Relaxed structures from a DFT study of ClF3 adsorbed on aminated monoclinic HfO2(001), with 3.8 bridging NH2 and 3.8 bridging OH per nm²

They can include metastable forms and reference structures, such as a clean host or a free molecule. Learned potentials proposed many of the starting structures, and made any amorphous part.

A slab (ClF3H24Hf32N8O64), relaxed in r2SCAN+rVV10 with the first 40 atoms held:
132
Lattice="10.179 0 0 0 10.3684 0 0 0 33" pbc="T T F"
H 4.284 1.05 5.001
H 9.373 1.047 5
H 4.287 6.232 5
H 9.374 6.232 5.001
H 3.098 2.048 5.49
H 8.188 2.046 5.488
H 3.101 7.231 5.486
H 8.187 7.23 5.488
N 3.767 1.36 5.815
N 8.857 1.359 5.814
N 3.769 6.543 5.813
N 8.856 6.543 5.814
O 4.429 3.962 6.258
O 9.518 3.962 6.258
O 4.428 9.146 6.258
O 9.518 9.146 6.258
H 0.518 0.019 6.366
H 5.608 0.019 6.365
H 0.519 5.203 6.365
H 5.607 5.203 6.369
O 1.145 0.739 6.639
O 6.234 0.739 6.64
O 1.146 5.925 6.638
O 6.234 5.923 6.642
Hf 2.993 4.974 7.156
Hf 8.082 4.974 7.157
Hf 2.992 10.159 7.157
Hf 8.082 10.158 7.157
Hf 5.071 2.413 7.383
Hf 10.161 2.412 7.382
Hf 5.071 7.597 7.383
Hf 10.16 7.596 7.383
O 1.775 3.385 7.637
O 6.864 3.384 7.637
O 1.775 8.568 7.637
O 6.864 8.569 7.637
O 3.574 1.24 8.471
O 8.664 1.239 8.471
O 3.574 6.424 8.47
O 8.663 6.423 8.471
O 4.043 3.9 8.776
O 9.126 3.896 8.778
O 4.04 9.079 8.768
O 9.127 9.079 8.77
O 0.783 1.693 9.323
O 5.871 1.693 9.328
O 0.782 6.874 9.326
O 5.87 6.875 9.337
Hf 2.464 2.778 9.652
Hf 7.549 2.783 9.664
Hf 2.466 7.956 9.652
Hf 7.555 7.96 9.656
Hf 4.701 0.217 10.099
Hf 9.78 0.228 10.104
Hf 4.71 5.4 10.125
Hf 9.787 5.406 10.108
O 1.319 9.487 10.349
O 1.326 4.308 10.359
O 6.417 4.304 10.386
O 6.41 9.482 10.362
O 3.133 1.331 11.034
O 8.209 1.338 11.049
O 3.127 6.514 11.069
O 8.213 6.516 11.058
O 3.627 3.836 11.329
O 8.721 3.85 11.347
O 3.62 9.015 11.314
O 8.708 9.024 11.318
O 0.337 0.876 11.992
O 5.429 0.858 12.005
O 5.423 6.037 12.048
O 0.35 6.057 11.997
Hf 2.059 10.154 12.229
Hf 2.048 4.941 12.264
Hf 7.172 4.954 12.315
Hf 7.147 10.128 12.264
Hf 4.319 2.4 12.706
Hf 9.37 2.408 12.73
Hf 4.267 7.574 12.723
Hf 9.354 7.565 12.712
O 0.931 3.42 12.989
O 6.016 3.447 13.023
O 5.95 8.649 13.027
O 0.872 8.685 13.017
O 2.735 1.274 13.588
O 7.796 1.273 13.611
O 7.794 6.476 13.644
O 2.664 6.446 13.675
O 3.219 3.937 13.89
O 3.167 9.134 13.861
O 8.256 9.12 13.879
O 8.309 3.959 13.959
O 4.976 1.814 14.741
O 10.079 1.752 14.71
O 10.066 7.002 14.663
O 4.882 7.019 14.766
Hf 1.692 2.696 14.938
Hf 1.627 8.005 14.899
Hf 6.799 2.756 14.989
Hf 6.727 7.933 14.974
Hf 3.772 0.204 15.199
Hf 8.83 0.184 15.219
Hf 3.778 5.336 15.22
Hf 8.844 5.462 15.407
O 0.506 4.309 15.577
O 5.593 4.455 15.619
O 0.53 9.633 15.694
O 5.613 9.64 15.706
H 6.223 5.214 15.904
H 1.069 4.986 15.988
H 1.156 10.349 15.991
H 6.245 10.354 15.996
O 2.336 1.189 16.126
O 7.416 1.198 16.135
O 7.202 6.361 16.112
O 2.208 6.367 16.188
N 8.081 8.937 16.521
N 2.983 8.952 16.488
N 2.987 3.802 16.554
N 7.994 3.801 16.599
H 3.678 3.114 16.834
H 8.744 8.235 16.842
H 3.71 8.309 16.78
H 8.666 3.132 16.956
F 9.732 6.194 17.175
H 7.567 9.223 17.348
H 2.517 9.263 17.334
H 2.435 3.979 17.386
H 7.475 4.134 17.405
Cl 1.629 6.427 17.937
F 3.234 6.572 18.408
F 1.196 6.489 19.622

A slab (ClF3H24Hf32N8O64), relaxed in r2SCAN+rVV10 with the first 40 atoms held:
132
Lattice="10.179 0 0 0 10.3684 0 0 0 33" pbc="T T F"
H 4.284 1.05 5.001
H 9.373 1.047 5
H 4.287 6.232 5
H 9.374 6.232 5.001
H 3.098 2.048 5.49
H 8.188 2.046 5.488
H 3.101 7.231 5.486
H 8.187 7.23 5.488
N 3.767 1.36 5.815
N 8.857 1.359 5.814
N 3.769 6.543 5.813
N 8.856 6.543 5.814
O 4.429 3.962 6.258
O 9.518 3.962 6.258
O 4.428 9.146 6.258
O 9.518 9.146 6.258
H 0.518 0.019 6.366
H 5.608 0.019 6.365
H 0.519 5.203 6.365
H 5.607 5.203 6.369
O 1.145 0.739 6.639
O 6.234 0.739 6.64
O 1.146 5.925 6.638
O 6.234 5.923 6.642
Hf 2.993 4.974 7.156
Hf 8.082 4.974 7.157
Hf 2.992 10.159 7.157
Hf 8.082 10.158 7.157
Hf 5.071 2.413 7.383
Hf 10.161 2.412 7.382
Hf 5.071 7.597 7.383
Hf 10.16 7.596 7.383
O 1.775 3.385 7.637
O 6.864 3.384 7.637
O 1.775 8.568 7.637
O 6.864 8.569 7.637
O 3.574 1.24 8.471
O 8.664 1.239 8.471
O 3.574 6.424 8.47
O 8.663 6.423 8.471
O 4.039 3.899 8.774
O 9.127 3.896 8.772
O 4.035 9.079 8.78
O 9.129 9.082 8.774
O 0.783 1.692 9.331
O 5.877 1.677 9.319
O 0.779 6.877 9.329
O 5.877 6.865 9.319
Hf 2.466 2.778 9.657
Hf 7.551 2.775 9.653
Hf 2.46 7.962 9.664
Hf 7.555 7.955 9.654
Hf 4.694 0.224 10.111
Hf 9.797 0.219 10.112
Hf 4.691 5.416 10.111
Hf 9.787 5.404 10.108
O 1.321 4.3 10.365
O 6.395 4.293 10.376
O 1.331 9.49 10.377
O 6.39 9.455 10.387
O 8.223 1.331 11.036
O 3.123 6.52 11.048
O 8.218 6.515 11.048
O 3.123 1.331 11.056
O 3.623 3.841 11.328
O 8.703 3.843 11.321
O 8.712 9.02 11.324
O 3.63 9.03 11.357
O 0.338 0.859 12.028
O 5.443 0.888 11.986
O 0.34 6.045 12.01
O 5.437 6.093 12.013
Hf 7.131 4.948 12.264
Hf 2.067 4.957 12.264
Hf 2.067 10.136 12.299
Hf 7.141 10.128 12.261
Hf 4.276 2.385 12.72
Hf 9.369 2.403 12.701
Hf 9.383 7.578 12.712
Hf 4.291 7.611 12.757
O 0.878 3.481 13.025
O 5.959 3.479 13.041
O 0.914 8.622 13.009
O 5.956 8.713 13.128
O 2.697 1.293 13.636
O 7.789 1.275 13.583
O 2.728 6.468 13.613
O 7.79 6.464 13.614
O 3.18 3.944 13.893
O 8.26 3.936 13.881
O 8.285 9.112 13.877
O 3.198 9.154 13.958
O 4.97 1.76 14.701
O 9.998 1.854 14.738
O 10.045 6.983 14.74
O 4.982 6.984 14.787
Hf 6.757 2.727 14.965
Hf 1.639 2.779 14.968
Hf 1.678 7.931 14.972
Hf 6.81 7.882 15.001
Hf 8.852 0.199 15.182
Hf 3.757 5.376 15.236
Hf 8.848 5.358 15.22
Hf 3.696 0.277 15.355
O 0.519 9.637 15.602
O 5.612 4.407 15.697
O 0.523 4.463 15.714
H 1.126 0.009 15.909
O 5.635 9.588 15.908
H 6.308 0.006 15.962
H 6.236 5.115 16.009
H 1.156 5.185 15.992
O 7.346 1.131 16.088
O 2.142 1.208 16.114
O 2.309 6.381 16.128
O 7.415 6.351 16.146
N 8.078 3.748 16.528
N 2.982 3.784 16.541
N 8.18 8.944 16.496
N 2.891 8.97 16.575
H 8.918 8.273 16.679
H 8.764 3.067 16.835
H 3.648 3.093 16.872
H 3.511 8.239 16.904
F 4.493 1.016 17.349
H 7.572 4.038 17.358
H 2.458 4.077 17.357
H 7.77 9.14 17.399
H 2.36 9.272 17.385
Cl 5.373 9.838 18.053
F 6.112 8.388 18.586
F 5.048 10.332 19.63

A slab (ClF3H24Hf32N8O64), relaxed in r2SCAN+rVV10 with the first 40 atoms held:
132
Lattice="10.179 0 0 0 10.3684 0 0 0 33" pbc="T T F"
H 4.284 1.05 5.001
H 9.373 1.047 5
H 4.287 6.232 5
H 9.374 6.232 5.001
H 3.098 2.048 5.49
H 8.188 2.046 5.488
H 3.101 7.231 5.486
H 8.187 7.23 5.488
N 3.767 1.36 5.815
N 8.857 1.359 5.814
N 3.769 6.543 5.813
N 8.856 6.543 5.814
O 4.429 3.962 6.258
O 9.518 3.962 6.258
O 4.428 9.146 6.258
O 9.518 9.146 6.258
H 0.518 0.019 6.366
H 5.608 0.019 6.365
H 0.519 5.203 6.365
H 5.607 5.203 6.369
O 1.145 0.739 6.639
O 6.234 0.739 6.64
O 1.146 5.925 6.638
O 6.234 5.923 6.642
Hf 2.993 4.974 7.156
Hf 8.082 4.974 7.157
Hf 2.992 10.159 7.157
Hf 8.082 10.158 7.157
Hf 5.071 2.413 7.383
Hf 10.161 2.412 7.382
Hf 5.071 7.597 7.383
Hf 10.16 7.596 7.383
O 1.775 3.385 7.637
O 6.864 3.384 7.637
O 1.775 8.568 7.637
O 6.864 8.569 7.637
O 3.574 1.24 8.471
O 8.664 1.239 8.471
O 3.574 6.424 8.47
O 8.663 6.423 8.471
O 4.039 3.894 8.771
O 9.128 3.897 8.772
O 4.046 9.083 8.77
O 9.122 9.078 8.793
O 0.779 1.692 9.328
O 5.874 1.692 9.326
O 0.782 6.878 9.323
O 5.871 6.878 9.328
Hf 2.46 7.968 9.645
Hf 2.465 2.773 9.655
Hf 7.557 2.775 9.655
Hf 7.544 7.966 9.672
Hf 4.717 0.219 10.111
Hf 9.787 0.226 10.116
Hf 4.699 5.401 10.102
Hf 9.781 5.415 10.106
O 1.318 4.305 10.354
O 6.408 4.294 10.364
O 1.323 9.494 10.354
O 6.436 9.502 10.38
O 3.144 1.333 11.044
O 3.129 6.523 11.035
O 8.214 1.336 11.06
O 8.215 6.532 11.055
O 3.621 3.841 11.328
O 8.71 3.847 11.323
O 3.624 9.027 11.311
O 8.721 9.047 11.404
O 0.352 0.875 12.002
O 5.446 0.865 12.023
O 5.432 6.048 11.995
O 0.33 6.055 12.005
Hf 2.041 4.934 12.258
Hf 7.148 4.943 12.264
Hf 2.058 10.133 12.263
Hf 7.174 10.159 12.322
Hf 4.283 2.388 12.716
Hf 9.381 2.405 12.713
Hf 4.255 7.564 12.666
Hf 9.394 7.586 12.753
O 0.904 3.461 13.016
O 5.971 3.48 13.044
O 0.927 8.616 12.991
O 5.991 8.626 12.972
O 2.718 1.254 13.605
O 7.822 1.304 13.646
O 2.712 6.433 13.589
O 7.779 6.453 13.622
O 3.183 3.907 13.905
O 8.283 3.964 13.904
O 3.224 9.1 13.886
O 8.26 9.142 14.096
O 4.965 1.802 14.729
O 10.06 1.836 14.679
O 4.953 6.948 14.68
O 10.096 6.959 14.711
Hf 6.681 7.915 14.864
Hf 1.692 2.73 14.995
Hf 6.762 2.756 14.975
Hf 1.72 7.917 14.96
Hf 3.785 0.184 15.232
Hf 3.736 5.356 15.22
Hf 8.837 5.427 15.246
Hf 8.916 0.34 15.409
O 0.578 9.588 15.541
O 0.505 4.442 15.665
O 5.622 4.47 15.715
O 5.706 9.572 15.729
H 6.309 0 15.95
H 1.126 5.146 15.983
H 1.145 10.253 15.997
O 2.376 1.211 16.114
O 7.256 1.186 16.129
H 6.201 5.138 16.123
O 2.339 6.39 16.126
O 7.544 6.663 16.182
N 2.965 3.808 16.567
N 8.056 3.833 16.557
N 3.004 8.985 16.555
H 3.602 3.098 16.909
H 8.764 3.169 16.866
H 3.652 8.279 16.887
H 8.351 8.166 17.117
F 9.757 1.039 17.169
N 8.407 9.186 17.224
H 2.442 4.131 17.373
H 7.534 4.066 17.395
H 2.503 9.298 17.384
H 7.598 9.482 17.768
Cl 9.871 9.489 18.347
F 9.614 7.99 19.035
F 1.163 9.584 19.429

A slab (ClF3H24Hf32N8O64), relaxed in r2SCAN+rVV10 with the first 40 atoms held:
132
Lattice="10.179 0 0 0 10.3684 0 0 0 33" pbc="T T F"
H 4.284 1.05 5.001
H 9.373 1.047 5
H 4.287 6.232 5
H 9.374 6.232 5.001
H 3.098 2.048 5.49
H 8.188 2.046 5.488
H 3.101 7.231 5.486
H 8.187 7.23 5.488
N 3.767 1.36 5.815
N 8.857 1.359 5.814
N 3.769 6.543 5.813
N 8.856 6.543 5.814
O 4.429 3.962 6.258
O 9.518 3.962 6.258
O 4.428 9.146 6.258
O 9.518 9.146 6.258
H 0.518 0.019 6.366
H 5.608 0.019 6.365
H 0.519 5.203 6.365
H 5.607 5.203 6.369
O 1.145 0.739 6.639
O 6.234 0.739 6.64
O 1.146 5.925 6.638
O 6.234 5.923 6.642
Hf 2.993 4.974 7.156
Hf 8.082 4.974 7.157
Hf 2.992 10.159 7.157
Hf 8.082 10.158 7.157
Hf 5.071 2.413 7.383
Hf 10.161 2.412 7.382
Hf 5.071 7.597 7.383
Hf 10.16 7.596 7.383
O 1.775 3.385 7.637
O 6.864 3.384 7.637
O 1.775 8.568 7.637
O 6.864 8.569 7.637
O 3.574 1.24 8.471
O 8.664 1.239 8.471
O 3.574 6.424 8.47
O 8.663 6.423 8.471
O 4.037 3.902 8.784
O 9.128 3.893 8.776
O 4.037 9.078 8.782
O 9.127 9.074 8.768
O 0.792 1.683 9.296
O 5.877 1.684 9.324
O 0.793 6.858 9.324
O 5.872 6.87 9.326
Hf 7.547 7.963 9.649
Hf 2.459 2.779 9.651
Hf 7.55 2.784 9.667
Hf 2.466 7.953 9.665
Hf 4.7 0.224 10.108
Hf 9.788 0.229 10.089
Hf 4.699 5.414 10.131
Hf 9.793 5.4 10.111
O 1.302 4.269 10.408
O 6.407 4.302 10.385
O 1.325 9.48 10.353
O 6.391 9.462 10.39
O 3.136 1.347 11.033
O 8.217 1.33 11.042
O 8.22 6.523 11.044
O 3.129 6.527 11.082
O 8.723 3.849 11.338
O 3.618 3.865 11.345
O 8.698 9.041 11.32
O 3.62 9.033 11.363
O 0.386 0.911 11.923
O 5.436 0.885 11.997
O 0.345 6.062 12.007
O 5.449 6.077 12.033
Hf 2.064 10.169 12.245
Hf 2.021 4.904 12.327
Hf 7.178 4.945 12.301
Hf 7.139 10.149 12.276
Hf 4.309 2.441 12.698
Hf 9.413 2.386 12.724
Hf 4.261 7.558 12.75
Hf 9.328 7.571 12.674
O 6.033 3.467 13.022
O 0.855 8.7 13.005
O 0.916 3.441 13.115
O 5.895 8.727 13.118
O 2.775 1.266 13.593
O 7.82 1.282 13.606
O 7.782 6.482 13.622
O 2.656 6.416 13.687
O 3.248 3.893 13.935
O 8.351 3.952 13.947
O 8.249 9.121 13.892
O 3.142 9.085 13.958
O 10.147 1.576 14.567
O 10.019 7.039 14.626
O 5.069 1.794 14.671
O 4.909 6.964 14.765
Hf 1.562 7.957 14.841
Hf 6.878 2.743 14.976
Hf 6.743 7.897 14.984
Hf 3.925 0.252 15.074
Hf 1.608 2.632 15.2
Hf 3.792 5.28 15.248
Hf 8.865 0.146 15.256
Hf 8.877 5.452 15.381
O 0.739 4.574 15.483
O 5.615 4.41 15.617
O 0.606 9.556 15.802
H 6.246 5.173 15.897
O 5.518 9.511 15.912
O 7.416 1.141 16.114
O 7.211 6.312 16.085
H 1.244 10.23 16.148
O 2.608 1.003 16.19
H 6.171 10.194 16.216
O 2.524 6.717 16.327
H 0.882 4.776 16.421
N 8.1 8.88 16.536
N 8.123 3.755 16.556
N 3.035 3.849 16.677
N 2.96 8.029 16.723
H 3.981 8.053 16.713
H 8.76 8.165 16.837
F 0.55 2.402 16.88
H 8.866 3.117 16.851
H 3.74 3.204 17.02
F 9.679 6.223 17.128
H 7.652 4.046 17.406
H 7.624 9.168 17.385
H 2.478 4.09 17.493
H 2.615 8.171 17.67
Cl 0.682 5.406 18.803
F 1.654 4.755 20.009

A slab (ClF3H24Hf32N8O64), relaxed in r2SCAN+rVV10 with the first 40 atoms held:
132
Lattice="10.179 0 0 0 10.3684 0 0 0 33" pbc="T T F"
H 4.284 1.05 5.001
H 9.373 1.047 5
H 4.287 6.232 5
H 9.374 6.232 5.001
H 3.098 2.048 5.49
H 8.188 2.046 5.488
H 3.101 7.231 5.486
H 8.187 7.23 5.488
N 3.767 1.36 5.815
N 8.857 1.359 5.814
N 3.769 6.543 5.813
N 8.856 6.543 5.814
O 4.429 3.962 6.258
O 9.518 3.962 6.258
O 4.428 9.146 6.258
O 9.518 9.146 6.258
H 0.518 0.019 6.366
H 5.608 0.019 6.365
H 0.519 5.203 6.365
H 5.607 5.203 6.369
O 1.145 0.739 6.639
O 6.234 0.739 6.64
O 1.146 5.925 6.638
O 6.234 5.923 6.642
Hf 2.993 4.974 7.156
Hf 8.082 4.974 7.157
Hf 2.992 10.159 7.157
Hf 8.082 10.158 7.157
Hf 5.071 2.413 7.383
Hf 10.161 2.412 7.382
Hf 5.071 7.597 7.383
Hf 10.16 7.596 7.383
O 1.775 3.385 7.637
O 6.864 3.384 7.637
O 1.775 8.568 7.637
O 6.864 8.569 7.637
O 3.574 1.24 8.471
O 8.664 1.239 8.471
O 3.574 6.424 8.47
O 8.663 6.423 8.471
O 4.041 3.894 8.787
O 9.122 3.896 8.779
O 4.036 9.08 8.776
O 9.131 9.075 8.769
O 0.789 1.69 9.324
O 5.879 1.679 9.302
O 0.779 6.877 9.32
O 5.887 6.853 9.316
Hf 2.459 7.961 9.65
Hf 2.465 2.777 9.665
Hf 7.539 2.783 9.652
Hf 7.558 7.958 9.658
Hf 4.687 0.238 10.1
Hf 9.805 0.213 10.108
Hf 4.711 5.409 10.127
Hf 9.785 5.41 10.104
O 1.333 4.316 10.345
O 6.385 4.263 10.428
O 1.328 9.476 10.379
O 6.392 9.471 10.36
O 8.218 1.337 11.037
O 3.131 6.53 11.05
O 3.129 1.342 11.057
O 8.22 6.519 11.067
O 8.689 3.859 11.34
O 8.715 9.023 11.314
O 3.625 9.05 11.341
O 3.629 3.857 11.38
O 0.338 0.857 12.004
O 5.472 0.933 11.955
O 0.364 6.058 11.979
O 5.458 6.1 11.998
Hf 7.139 10.122 12.235
Hf 2.047 4.934 12.262
Hf 7.162 4.968 12.331
Hf 2.071 10.135 12.306
Hf 9.309 2.38 12.673
Hf 4.249 7.601 12.698
Hf 9.406 7.562 12.724
Hf 4.321 2.386 12.76
O 0.861 3.428 12.925
O 5.955 8.665 13.021
O 0.902 8.668 13.056
O 5.937 3.598 13.177
O 2.732 1.262 13.635
O 7.747 1.255 13.598
O 2.706 6.445 13.601
O 7.845 6.45 13.688
O 8.258 9.097 13.842
O 3.122 3.898 14.002
O 8.331 3.906 13.98
O 3.213 9.112 13.98
O 10.009 1.709 14.623
O 5.037 1.75 14.644
O 4.99 6.897 14.654
O 10.114 6.963 14.667
Hf 1.545 2.651 14.816
Hf 6.738 7.928 14.883
Hf 6.833 2.678 15.013
Hf 1.711 7.942 15.011
Hf 8.829 0.116 15.205
Hf 3.762 5.426 15.175
Hf 8.957 5.418 15.445
Hf 3.771 0.313 15.462
O 0.652 4.307 15.708
O 5.611 9.495 15.667
O 0.527 9.629 15.71
O 5.377 4.226 15.966
O 2.384 6.343 16.15
H 1.108 10.34 16.062
O 7.502 1.166 16.151
O 2.23 1.419 16.167
H 1.185 5.004 16.162
O 7.14 6.286 16.159
H 6.127 10.141 16.19
H 6.454 5.606 16.271
N 8.106 8.809 16.458
N 8.002 3.773 16.605
N 2.896 8.991 16.619
H 4.189 2.792 16.765
N 4.238 3.824 16.767
H 8.806 8.127 16.75
H 8.671 3.085 16.938
H 3.64 8.373 16.925
F 4.63 1.035 17.135
F 9.615 6.166 17.143
H 7.594 9.037 17.304
H 7.533 4.104 17.442
H 2.39 9.246 17.461
H 4.441 4.099 17.726
F 4.801 6.551 17.837
Cl 3.716 6.484 19.08

A slab (H24Hf32N8O64), relaxed in r2SCAN+rVV10 with the first 40 atoms held:
128
Lattice="10.179 0 0 0 10.3684 0 0 0 29" pbc="T T F"
H 4.284 1.05 5.001
H 9.373 1.047 5
H 4.287 6.232 5
H 9.374 6.232 5.001
H 3.098 2.048 5.49
H 8.188 2.046 5.488
H 3.101 7.231 5.486
H 8.187 7.23 5.488
N 3.767 1.36 5.815
N 8.857 1.359 5.814
N 3.769 6.543 5.813
N 8.856 6.543 5.814
O 4.429 3.962 6.258
O 9.518 3.962 6.258
O 4.428 9.146 6.258
O 9.518 9.146 6.258
H 0.518 0.019 6.366
H 5.608 0.019 6.365
H 0.519 5.203 6.365
H 5.607 5.203 6.369
O 1.145 0.739 6.639
O 6.234 0.739 6.64
O 1.146 5.925 6.638
O 6.234 5.923 6.642
Hf 2.993 4.974 7.156
Hf 8.082 4.974 7.157
Hf 2.992 10.159 7.157
Hf 8.082 10.158 7.157
Hf 5.071 2.413 7.383
Hf 10.161 2.412 7.382
Hf 5.071 7.597 7.383
Hf 10.16 7.596 7.383
O 1.775 3.385 7.637
O 6.864 3.384 7.637
O 1.775 8.568 7.637
O 6.864 8.569 7.637
O 3.574 1.24 8.471
O 8.664 1.239 8.471
O 3.574 6.424 8.47
O 8.663 6.423 8.471
O 4.045 3.893 8.788
O 9.129 3.897 8.768
O 4.029 9.082 8.781
O 9.127 9.073 8.773
O 0.781 1.678 9.336
O 5.878 1.675 9.311
O 0.793 6.865 9.279
O 5.892 6.851 9.313
Hf 7.542 2.793 9.649
Hf 2.459 7.947 9.648
Hf 2.461 2.77 9.657
Hf 7.556 7.962 9.671
Hf 4.679 0.241 10.111
Hf 9.778 0.2 10.108
Hf 4.729 5.408 10.126
Hf 9.799 5.42 10.099
O 1.341 4.31 10.338
O 6.405 4.271 10.437
O 1.304 9.46 10.383
O 6.357 9.451 10.39
O 8.205 1.337 11.037
O 3.159 6.521 11.042
O 3.11 1.336 11.056
O 8.218 6.506 11.075
O 8.738 3.85 11.309
O 3.608 9.036 11.347
O 8.677 8.995 11.323
O 3.633 3.853 11.377
O 0.47 6.16 11.889
O 0.304 0.836 12.022
O 5.451 0.949 11.978
O 5.468 6.136 12.003
Hf 2.048 4.973 12.232
Hf 7.142 10.125 12.245
Hf 7.213 5.008 12.331
Hf 2.013 10.103 12.276
Hf 9.306 2.39 12.646
Hf 4.307 2.417 12.741
Hf 4.277 7.605 12.698
Hf 9.328 7.46 12.797
O 0.865 3.448 12.936
O 0.867 8.636 13.095
O 5.902 8.765 13.11
O 5.907 3.598 13.173
O 2.677 1.278 13.614
O 7.744 1.27 13.601
O 2.693 6.488 13.617
O 7.527 6.545 13.768
O 8.268 3.812 13.913
O 8.27 9.132 13.869
O 3.168 9.156 13.947
O 3.127 3.939 14.023
O 4.979 1.772 14.731
O 10.019 1.775 14.685
Hf 1.556 2.718 14.812
O 4.935 7.023 14.77
O 10.037 7.03 14.832
Hf 6.778 2.753 14.991
Hf 1.668 7.974 14.988
Hf 6.729 8.04 14.964
Hf 8.88 5.398 15.11
Hf 8.809 0.191 15.19
Hf 3.754 5.5 15.178
Hf 3.719 0.266 15.258
O 0.611 4.409 15.673
O 0.529 9.694 15.715
O 5.524 9.67 15.821
O 5.363 4.289 16.001
H 1.199 5.145 16.001
H 1.095 0.001 16.125
H 6.179 0.01 16.061
O 7.409 1.193 16.137
O 2.48 1.567 16.185
O 2.337 6.378 16.169
O 7.316 6.416 16.26
H 6.647 5.734 16.415
H 3.964 2.906 16.545
N 8.027 3.836 16.505
N 8.108 8.953 16.517
N 2.895 9.065 16.602
N 4.186 3.888 16.744
H 8.746 3.168 16.764
H 8.809 8.27 16.79
H 3.624 8.436 16.921
H 7.625 4.154 17.379
H 7.618 9.223 17.362
H 2.351 9.299 17.425
H 4.381 4.005 17.733
